Computed values

Q: What does DFT (PBEsol) give for Ga solute at the Σ13 (510)/[001] symmetrical tilt grain boundary of bcc Mo (area per solute atom of 0.76 nm²) (remark: the same calculation in r2SCAN missed its lab check)?
A: The segregation energy from a substitutional site in bulk Mo (negative if bound) (most stable site) is -0.58 eV.